{"formula": "diamond-cubic Ge", "sg": "Fd-3m", "case": "interstitial lithium adjacent to indium on a lattice site, minimum-energy configuration at every charge state", "xc": "DD-r2SCAN", "lowest eigenvalue of the elastic dipole tensor in charge state 0 (positive for lattice expansion) [eV]": 7.5, "median of the three elastic dipole tensor eigenvalues for the defect with charge 0 (positive when the crystal tends to expand) [eV]": 7.5, "largest eigenvalue of the defect force-dipole tensor at charge 0 (positive when the defect expands the lattice) [eV]": 9.6}
{"formula": "α-Al2O3", "sg": "R-3c", "case": "C on Al's site next to interstitial H, in its lowest form at each charge", "xc": "hybrid DFT (HSE06)", "remark": "depends on the cell's size; not checked against measurements", "algebraically smallest eigenvalue of Pij, the elastic dipole tensor, in the +2 charge state with EF at the valence-band edge (positive if the crystal expands) [eV]": -2.1, "intermediate principal value of the elastic dipole tensor (positive = expansive) for charge state +2, Fermi level at the VBM [eV]": 1.2, "largest principal value of the elastic dipole tensor in charge state +2 with the Fermi level at the VBM (positive for lattice expansion) [eV]": 34.1}
{"formula": "α-quartz SiO2", "case": "zirconium on the silicon site adjacent to boron on the silicon site, minimum-energy configuration at every charge state", "xc": "DFT (r2SCAN)", "remark": "the supercell may bias an open shell's anisotropy; not checked against measurements", "lowest eigenvalue of the elastic dipole tensor in charge state 0 (positive for lattice expansion) [eV]": -4.3, "median of the three elastic dipole tensor eigenvalues for the defect with charge 0 (positive when the crystal tends to expand) [eV]": 2.7, "largest eigenvalue of the defect force-dipole tensor at charge 0 (positive when the defect expands the lattice) [eV]": 6.7}
{"formula": "wurtzite AlN", "sg": "P63mc", "case": "magnesium on the aluminum site adjacent to magnesium on the aluminum site, minimum-energy configuration at every charge state", "xc": "hybrid DFT (HSE06)", "remark": "not checked against measurements", "algebraically smallest eigenvalue of Pij, the elastic dipole tensor, in the -1 charge state with EF at the valence-band edge (positive if the crystal expands) [eV]": 2.2, "intermediate principal value of the elastic dipole tensor (positive = expansive) for charge state -1, Fermi level at the VBM [eV]": 19.7, "largest principal value of the elastic dipole tensor in charge state -1 with the Fermi level at the VBM (positive for lattice expansion) [eV]": 20.1}
{"formula": "periclase (MgO)", "case": "interstitial chromium, in the lowest-energy configuration along its migration path", "xc": "hybrid DFT (HSE06)", "remark": "the supercell may bias an open shell's anisotropy; not checked against measurements", "algebraically smallest eigenvalue of Pij, the elastic dipole tensor, in the +1 charge state with EF at the valence-band edge (positive if the crystal expands) [eV]": 19.3, "intermediate principal value of the elastic dipole tensor (positive = expansive) for charge state +1, Fermi level at the VBM [eV]": 33.5, "largest principal value of the elastic dipole tensor in charge state +1 with the Fermi level at the VBM (positive for lattice expansion) [eV]": 34.7}
{"formula": "C", "sg": "Fd-3m", "case": "beryllium on a lattice site adjacent to aluminum on a lattice site, minimum-energy configuration at every charge state", "xc": "DFT (r2SCAN)", "lowest eigenvalue of the elastic dipole tensor in charge state 0 (positive for lattice expansion) [eV]": 8.5, "median of the three elastic dipole tensor eigenvalues for the defect with charge 0 (positive when the crystal tends to expand) [eV]": 32.3, "largest eigenvalue of the defect force-dipole tensor at charge 0 (positive when the defect expands the lattice) [eV]": 40.7}
{"formula": "zinc-blende GaAs", "sg": "F-43m", "case": "nitrogen on the arsenic site adjacent to a gallium antisite on the arsenic site, minimum-energy configuration at every charge state", "xc": "DD-r2SCAN", "remark": "the spin is unsure", "lowest eigenvalue of the elastic dipole tensor in charge state 0 (positive for lattice expansion) [eV]": -13.5, "median of the three elastic dipole tensor eigenvalues for the defect with charge 0 (positive when the crystal tends to expand) [eV]": -12.5, "largest eigenvalue of the defect force-dipole tensor at charge 0 (positive when the defect expands the lattice) [eV]": -8.5}
{"formula": "4H-SiC", "sg": "P63mc", "case": "B on Si's site next to Be on Si's site, in its lowest form at each charge", "xc": "DD-r2SCAN", "remark": "not checked against measurements", "algebraically smallest eigenvalue of Pij, the elastic dipole tensor, in the -1 charge state with EF at the valence-band edge (positive if the crystal expands) [eV]": -13.3, "intermediate principal value of the elastic dipole tensor (positive = expansive) for charge state -1, Fermi level at the VBM [eV]": -7.9, "largest principal value of the elastic dipole tensor in charge state -1 with the Fermi level at the VBM (positive for lattice expansion) [eV]": -2.9}
{"formula": "diamond cubic Si", "sg": "Fd-3m", "case": "zinc on a lattice site adjacent to aluminum on a lattice site, minimum-energy configuration at every charge state", "xc": "DD-r2SCAN", "lowest eigenvalue of the elastic dipole tensor in charge state 0 (positive for lattice expansion) [eV]": -2.5, "median of the three elastic dipole tensor eigenvalues for the defect with charge 0 (positive when the crystal tends to expand) [eV]": 5.4, "largest eigenvalue of the defect force-dipole tensor at charge 0 (positive when the defect expands the lattice) [eV]": 12.0}
{"formula": "cubic Sc2O3", "sg": "Ia-3", "case": "missing scandium atom adjacent to nitrogen on the oxygen site, minimum-energy configuration at every charge state", "xc": "hybrid DFT (HSE06)", "remark": "the supercell may bias an open shell's anisotropy; not checked against measurements", "algebraically smallest eigenvalue of Pij, the elastic dipole tensor, in the +1 charge state with EF at the valence-band edge (positive if the crystal expands) [eV]": -2.9, "intermediate principal value of the elastic dipole tensor (positive = expansive) for charge state +1, Fermi level at the VBM [eV]": 2.5, "largest principal value of the elastic dipole tensor in charge state +1 with the Fermi level at the VBM (positive for lattice expansion) [eV]": 4.1}
{"formula": "rhombohedral AlLaO3", "case": "interstitial vanadium, in the lowest-energy configuration along its migration path", "xc": "DFT-PBEsol", "remark": "rough, as the host's stress is far from linear; a rival form or path lies close; the supercell may bias an open shell's anisotropy; not checked against measurements", "algebraically smallest eigenvalue of Pij, the elastic dipole tensor, in the +2 charge state with EF at the valence-band edge (positive if the crystal expands) [eV]": 15.8, "intermediate principal value of the elastic dipole tensor (positive = expansive) for charge state +2, Fermi level at the VBM [eV]": 20.5, "largest principal value of the elastic dipole tensor in charge state +2 with the Fermi level at the VBM (positive for lattice expansion) [eV]": 32.5}
{"formula": "cubic Y2O3", "sg": "Ia-3", "case": "zirconium on the yttrium site adjacent to germanium on the yttrium site, minimum-energy configuration at every charge state", "xc": "hybrid DFT (HSE06)", "remark": "the supercell may bias an open shell's anisotropy; not checked against measurements", "algebraically smallest eigenvalue of Pij, the elastic dipole tensor, in the -1 charge state with EF at the valence-band edge (positive if the crystal expands) [eV]": -4.7, "intermediate principal value of the elastic dipole tensor (positive = expansive) for charge state -1, Fermi level at the VBM [eV]": 3.5, "largest principal value of the elastic dipole tensor in charge state -1 with the Fermi level at the VBM (positive for lattice expansion) [eV]": 5.2}
{"formula": "ferroelectric orthorhombic HfO2", "case": "interstitial hydrogen adjacent to lanthanum on the hafnium site, minimum-energy configuration at every charge state", "xc": "hybrid DFT (HSE06)", "remark": "not checked against measurements", "lowest eigenvalue of the elastic dipole tensor in charge state 0 (positive for lattice expansion) [eV]": 17.9, "median of the three elastic dipole tensor eigenvalues for the defect with charge 0 (positive when the crystal tends to expand) [eV]": 21.5, "largest eigenvalue of the defect force-dipole tensor at charge 0 (positive when the defect expands the lattice) [eV]": 23.2}
{"formula": "beta-Ga2O3", "sg": "C2/m", "case": "zirconium on the gallium site adjacent to nitrogen on the oxygen site, minimum-energy configuration at every charge state", "xc": "DD-r2SCAN", "remark": "the pair may not be bound; the supercell may bias an open shell's anisotropy; not checked against measurements", "algebraically smallest eigenvalue of Pij, the elastic dipole tensor, in the +1 charge state with EF at the valence-band edge (positive if the crystal expands) [eV]": 9.6, "intermediate principal value of the elastic dipole tensor (positive = expansive) for charge state +1, Fermi level at the VBM [eV]": 13.4, "largest principal value of the elastic dipole tensor in charge state +1 with the Fermi level at the VBM (positive for lattice expansion) [eV]": 15.9}
{"formula": "CaF2", "sg": "Fm-3m", "case": "interstitial Ge, in the lowest form on its migration path", "xc": "DFT-PBEsol", "remark": "not checked against measurements", "lowest eigenvalue of the elastic dipole tensor in charge state 0 (positive for lattice expansion) [eV]": 18.3, "median of the three elastic dipole tensor eigenvalues for the defect with charge 0 (positive when the crystal tends to expand) [eV]": 18.3, "largest eigenvalue of the defect force-dipole tensor at charge 0 (positive when the defect expands the lattice) [eV]": 18.7}
{"formula": "hafnium zirconium oxide HfZrO4", "sg": "Pc", "case": "tungsten on the hafnium site adjacent to aluminum on the zirconium site, ordered phase of the alloy, minimum-energy defect configuration at each q", "xc": "hybrid DFT (HSE06)", "remark": "the supercell may bias an open shell's anisotropy; not checked against measurements", "algebraically smallest eigenvalue of Pij, the elastic dipole tensor, in the -1 charge state with EF at the valence-band edge (positive if the crystal expands) [eV]": -12.3, "intermediate principal value of the elastic dipole tensor (positive = expansive) for charge state -1, Fermi level at the VBM [eV]": -9.4, "largest principal value of the elastic dipole tensor in charge state -1 with the Fermi level at the VBM (positive for lattice expansion) [eV]": 1.4}